{"formula": "bare rutile SnO2(110)", "case": "ordered monolayer of the phosphonic acid C2H7O3P (R-PO(OH)2 → RPO3H* + H*, R = ethyl, H* on a surface anion)", "xc": "r2SCAN+rVV10 on rev-vdW-DF2 geometries", "remark": "not checked against measurements; sensitive to the slab's thickness; a small difference, which magnifies errors; at one density or more, not every molecule is bonded to the surface; at one density or more, a proton has passed between the heads, so the equation gives their average form", "ΔE per added molecule (3.11 → 4.66 molecules/nm², ΔE < 0 favorable) [eV]": -1.3}
{"formula": "bare (-111) surface of the monoclinic polymorph of ZrO2", "case": "ordered monolayer of the alcohol C10H5F17O (R-OH → RO* + H*, R = 1H,1H,2H,2H-perfluorodecyl, H* on a surface anion)", "xc": "optB88-vdW on rev-vdW-DF2 geometries", "remark": "not checked against measurements; a small difference, which magnifies errors; at one density or more, protons moved, so the layer isn't quite the equation's product", "ΔE per added molecule (2.25 → 3.38 molecules/nm², ΔE < 0 favorable) [eV]": -2.1}
{"formula": "adsorbate-free NiAl(110)", "case": "ordered monolayer of the phosphonic acid C2H7O3P (R-PO(OH)2 → RPO3H* + ½ H2, R = ethyl)", "xc": "rev-vdW-DF2", "remark": "not checked against measurements; a small difference, which magnifies errors", "ΔE per added molecule (3.46 → 4.33 molecules/nm², ΔE < 0 favorable) [eV]": -2.5}
{"formula": "adsorbate-free Ti(0001) surface", "case": "ordered monolayer of the phosphonic acid C10H6F17O3P (R-PO(OH)2 → RPO3H* + ½ H2, R = 1H,1H,2H,2H-perfluorodecyl)", "xc": "r2SCAN+rVV10 on rev-vdW-DF2 geometries", "remark": "not checked against measurements; r2SCAN+rVV10's magnetism here may be an artefact; a small difference, which magnifies errors; at one density or more, a packing with broken molecules is lower, so the layer may not last; at one density or more, without spin, though the layer may be magnetic; at one density or more, a packing that reacted further is lower, so the layer may not last", "ΔE per added molecule (2.69 → 3.37 molecules/nm², ΔE < 0 favorable) [eV]": -4.6}